Computed values

H at the Σ13 (510)[001] symmetric tilt grain boundary in bcc W, most stable site, one solute atom per 0.77 nm² by r2SCAN → minimum H-W distance from the solute 1.94 Å, Bader charge of solute H -0.47 e, site volume of the H solute from Voronoi tessellation 11.4 Å^3